transition-state theory on rev-vdW-DF2//r²SCAN+rVV10 gives MoO2Cl2 adsorbed on a full inhibitor layer of (dimethylamino)trimethylsilane (bound by SiMe3(NMe2) → SiC3H9* + C2H6N*; 1.1 per nm²), less one molecule per cell, on Mo(110) + (2×1)-O(3-fold hollow) at θ = 1/2 (1.82 nm² surface unit cell) (remark: not checked against measurements; with estimated vibrations) an Arrhenius Ea for molecular desorption at 400 °C of 2.16 eV, a log10(k_des/s⁻¹) for molecular desorption at 250 °C of -3.0, a log10(k_des/s⁻¹) for molecular desorption at 400 °C of 1.7 and a log10(k_des/s⁻¹) for molecular desorption at 550 °C of 4.6.
r²SCAN+rVV10 gives the reaction C4H9S* → C4H8 + SH* at a full inhibitor layer of butanethiol (bound by BuSH → C4H9S* + ½ H2; 5.4 per nm²) on clean Pt(111) (1.67 nm² surface unit cell) (remark: this method missed its lab check on layers' densities and losses; a higher saddle may lie on the way; the reference surface relaxed to a lower form) a reaction barrier of 1.73 eV.
transition-state theory on optB88-vdW//r²SCAN+rVV10 predicts that the reaction [C12H28NSi]* + HfCl4 → Cl* + [C12H28NSi]HfCl3* at a full inhibitor layer of (dimethylamino)dimethyl(octyl)silane (bound by SiMe2(nOct)(NMe2) → SiC12H28N* + ½ H2; 1.3 per nm²) on clean Cu(111) (lateral cell area 1.48 nm², under 10 Pa of gas) (remark: not checked against measurements; with estimated vibrations) has a log10 of the first-order rate constant for reaction of the adsorbed species, in s⁻¹, at 250 °C of 2.0.
rev-vdW-DF2//r²SCAN+rVV10 predicts that the reaction O-[C3H9Si]* + ZnEt2 → O-ZnEt* + [C3H9Si]Et (ZnEt2 = diethylzinc) at a full inhibitor layer of (dimethylamino)trimethylsilane (bound by SiMe3(NMe2) + H* → SiC3H9* + C2H7N; 2.7 per nm²), less one molecule per cell, on a-Al2O3 with a surface OH coverage of 7.2 per nm² (1.11 nm² surface unit cell) (remark: not checked against measurements; one patch of a glass that a learned potential made; the slab has a lower form) has a ΔETS (vs. separated reactants) of 1.38 eV, a barrier height measured from the adsorbed state of 2.34 eV, a reaction energy before product desorption, relative to the separated reactants of -0.03 eV and a reaction energy from the separated reactants to the separated products of 0.48 eV.
transition-state theory on optB88-vdW//r²SCAN+rVV10 gives the reaction CoCp(CO)2 → Co(C5H5)(CO)* + CO (CoCp(CO)2 = dicarbonyl(cyclopentadienyl)cobalt) at a full inhibitor layer of bis(dimethylamino)dimethylsilane (bound by SiMe2(NMe2)2 + H* → SiC4H12N* + C2H7N; 2.1 per nm²) on a-SiO2 with a surface OH coverage of 4.1 per nm² (lateral cell area 1.45 nm², under 10 Pa of gas) (remark: not checked against measurements; its electronic state is in doubt; one patch of a glass that a learned potential made; the slab has a lower form; with estimated vibrations) a log10(r_net / s⁻¹) per site at 150 °C, competing reactions neglected of -17.1, a log10(r_net / s⁻¹) per site at 250 °C, competing reactions neglected of -13.9 and a log10(r_net / s⁻¹) per site at 350 °C, competing reactions neglected of -11.7.
transition-state theory on ωB97M-V//r²SCAN+rVV10 gives the reaction Mo(CO)5* + H2 → Mo(CO)4(H2)* + CO on OH-terminated amorphous HfO2 (6.7 groups/nm²) with Mo(CO)5* from Mo(CO)6 adsorption (CO given off as the byproduct) (lateral cell area 1.19 nm², under 10 Pa of gas) (remark: not checked against measurements; one patch of a glass that a learned potential made; the ligand could probably leave far faster unaided) an activation energy of the reaction from the adsorbed state, from the local Arrhenius slope at 250 °C of 0.99 eV, a log10 of the first-order rate constant for reaction of the adsorbed species, in s⁻¹, at 250 °C of 5.9, a common logarithm of the rate coefficient for the reverse process (per second) at 250 °C of 11.1 and a log10 of the reaction probability at 250 °C of -7.2.
transition-state theory on rev-vdW-DF2//r²SCAN+rVV10 gives the reaction Ru(dmbd)(CO)2* + H2 → RuH(CO)2(dmbd·H)* (and then RuC8H12O2 leaves to the gas) on Si(100)-(2×1), with one H on each dimer atom, carrying the product of Ru(dmbd)(CO)3 → Ru(dmbd)(CO)2* + CO (1.18 nm² cell, gas at 10 Pa) (remark: not checked against measurements; an approximate top, which may be no true saddle; an upper limit) a log10(r_net / s⁻¹) per site at 150 °C, competing reactions neglected of -9.5, a log10(r_net / s⁻¹) per site at 250 °C, competing reactions neglected of -6.7, a log10(r_net / s⁻¹) per site at 350 °C, competing reactions neglected of -4.8 and a log10(r_net / s⁻¹) per site at 450 °C, competing reactions neglected of -3.4.
transition-state theory on rev-vdW-DF2//r²SCAN+rVV10 gives the reaction Hf(NMe2)4 → C8H23HfN4* + H* (by C-H scission; Hf(NMe2)4 = tetrakis(dimethylamido)hafnium) at a full inhibitor layer of diethyl disulfide (bound by Et2S2 → 2 C2H5S*; 2.7 per nm²), less one molecule per cell, on bare W(110) (1.48 nm² cell, gas at 10 Pa) (remark: not checked against measurements; an unconfirmed saddle; assumes that the H is carried off; with estimated vibrations) a log10(r_net / s⁻¹) per site at 150 °C, competing reactions neglected of -4.4, a log10(r_net / s⁻¹) per site at 250 °C, competing reactions neglected of -4.9 and a log10(r_net / s⁻¹) per site at 350 °C, competing reactions neglected of -5.2.
rev-vdW-DF2//r²SCAN+rVV10 predicts that the reaction [C4H9S]* + Ru(tmm)(CO)3 → [C4H9S]Ru(tmm)(CO)2* + CO (Ru(tmm)(CO)3 = tricarbonyl(trimethylenemethane)ruthenium) at a full inhibitor layer of butanethiol (bound by BuSH + OH* → C4H9S* + H2O; 4.1 per nm²) on amorphous MoO3 with 4.1 OH per nm² (a model of molybdenum's native oxide) (1.46 nm² cell) (remark: not checked against measurements; one patch of a glass that a learned potential made) has a reaction energy before product desorption, relative to the separated reactants of 1.06 eV and a reaction energy from the separated reactants to the separated products of 1.16 eV.
rev-vdW-DF2//r²SCAN+rVV10 gives the reaction Y(MeCp)3 → C18H20Y* + H* (by C-H scission, on the surface's metal atoms; Y(MeCp)3 = tris(methylcyclopentadienyl)yttrium) at a full inhibitor layer of butanethiol (bound by BuSH → C4H9S* + ½ H2; 5.6 per nm²) on bare TiN(100) slab (1.78 nm² surface unit cell) (remark: not checked against measurements; from a constrained structure, not a true saddle; its electronic state is in doubt; the inhibitors move aside, over an unknown barrier; the reference layer relaxed to a lower form) a barrier height measured from the adsorbed state of 5.64 eV.
r²SCAN+rVV10 gives the reaction Ru(dmbd)(CO)3 → Ru(dmbd)(CO)2* + CO (Ru(dmbd)(CO)3 = tricarbonyl(2,3-dimethylbutadiene)ruthenium) on hydroxylated rutile SnO2(110), with 4.7 terminal OH and 4.7 bridging OH per nm² (1.29 nm² surface unit cell) (remark: not checked against measurements; sensitive to the slab's thickness) a reaction energy before product desorption, relative to the separated reactants of 0.63 eV, a reaction energy from the separated reactants to the separated products of 0.73 eV and a desorption energy of the gaseous by-product of 0.10 eV.
transition-state theory on rev-vdW-DF2//r²SCAN+rVV10 gives MoCl5 adsorbed on germanium (100) surface, 2×1 dimer reconstruction, with one hydrogen atom on each dimer atom (lateral cell area 1.28 nm², under 10 Pa of gas) (remark: not checked against measurements; an electron probably moves on adsorption) a common logarithm of the fraction of sites occupied by the intact molecule at equilibrium at 250 °C, disregarding reactions of -5.5.
r²SCAN+rVV10 gives (cyclopentadienyl)tris(dimethylamido)hafnium adsorbed on O-precovered Ru(0001) (θ = 0.25 ML, hcp hollows, 2×2 structure) (1.01 nm² surface unit cell) (remark: not checked against measurements; crowded by its periodic images; the adsorbed molecule has a nearly broken bond) a non-dissociative adsorption energy (negative if bound) of -2.56 eV.
transition-state theory on HSE06-D3(BJ)//r²SCAN+rVV10 gives tricarbonyl(trimethylenemethane)ruthenium adsorbed on a full inhibitor layer of ethanol (bound by EtOH + OH* → C2H5O* + H2O; 5.7 per nm²), less one molecule per cell, on Co native oxide surface model: wurtzite CoO(0001), 5.7 OH/nm², all bridging (lateral cell area 1.40 nm², under 10 Pa of gas) (remark: not checked against measurements; with estimated vibrations) a common logarithm of the fraction of sites occupied by the intact molecule at equilibrium at 250 °C, disregarding reactions of -10.5.
transition-state theory on optB88-vdW//r²SCAN+rVV10 predicts that the reaction Ru(CO)3(dmbd·H)* + H2 → RuH(CO)3* + dmbd·H2 on amorphous WO3 with 4.1 OH per nm² (a model of tungsten's native oxide), carrying the product of O-H* + Ru(dmbd)(CO)3 → O-Ru(CO)3(dmbd·H)* (lateral cell area 1.46 nm², under 10 Pa of gas) (remark: not checked against measurements; a higher saddle may lie on the way; one patch of a glass that a learned potential made) has a log10(r_net / s⁻¹) per site at 150 °C, competing reactions neglected of -9.1, a log10(r_net / s⁻¹) per site at 250 °C, competing reactions neglected of -6.6, a log10(r_net / s⁻¹) per site at 350 °C, competing reactions neglected of -4.9 and a log10(r_net / s⁻¹) per site at 450 °C, competing reactions neglected of -3.7.
r²SCAN+rVV10 gives tricarbonyl(trimethylenemethane)ruthenium adsorbed on a full inhibitor layer of butylphosphonic acid (bound by BuPO3H2 + OH* → PC4H10O3* + H2O; 4.7 per nm²) on a-Ta2O5 with a surface OH coverage of 4.7 per nm² (1.27 nm² surface unit cell) (remark: one patch of a glass that a learned potential made; the slab has a lower form) a closest approach of the molecule's O to any inhibitor H atom of 2.59 angstrom, a vertical position of the precursor's Ru atom relative to the topmost non-hydrogen atom of the unperturbed layer, positive above of 1.1 angstrom and a net molecular charge in the adsorbed state (Bader partitioning) of 0.00 e.
rev-vdW-DF2//r²SCAN+rVV10 predicts that tetrakis(dimethylamido)hafnium adsorbed on a full inhibitor layer of 1,2-ethanedithiol (bound by ethanedithiol + NH2* → C2H5S2* + NH3; 3.4 per nm²), less one molecule per cell, on amorphous Si3N4 surface with 4.3 NH2 nm⁻² and 4.3 NH nm⁻² (1.16 nm² surface unit cell) (remark: not checked against measurements; one patch of a glass that a learned potential made; the reference layer relaxed to a lower form; the slab has a lower form) has a non-dissociative adsorption energy (negative if bound) of -0.79 eV.
transition-state theory on rev-vdW-DF2//r²SCAN+rVV10 predicts that the reaction O-H* + Ru(PhEt)(Et-chd) → O-Ru(PhEt)(Et-chd·H)* (Ru(PhEt)(Et-chd) = (1-ethyl-1,4-cyclohexadiene)(ethylbenzene)ruthenium) on amorphous InGaZnO4 with 6.9 OH per nm² (1.16 nm² cell, gas at 10 Pa) (remark: this method missed its lab check on sticking probabilities; a lower path may exist; crowded by its periodic images; one patch of a glass that a learned potential made; the slab has a lower form) has an activation energy of the reaction from the adsorbed state, from the local Arrhenius slope at 250 °C of 1.11 eV, a log10 of the first-order rate constant for reaction of the adsorbed species, in s⁻¹, at 250 °C of 1.3, a common logarithm of the rate coefficient for the reverse process (per second) at 250 °C of 6.4 and a lg(rf / s⁻¹) per site, reverse reaction excluded, T = 250 °C of -4.3.